{"compound": "rhombohedral calcium silver niobium oxide CaAg3Nb11O30", "space_group": "R3, no. 146", "method": "r2SCAN", "energy of formation [eV/atom]": -2.66}
{"compound": "monoclinic CsHf6N10RbSc2", "space_group": "Pm, no. 6", "method": "r2SCAN", "energy of formation [eV/atom]": -1.73}
{"compound": "orthorhombic indium aluminum phosphide InAlP2", "space_group": "Pmc2_1, no. 26", "method": "HSE06", "energy of formation [eV/atom]": -0.53}
{"compound": "rhombohedral FNZr", "space_group": "R-3m, no. 166", "method": "r2SCAN+rVV10", "energy of formation [eV/atom]": -2.86}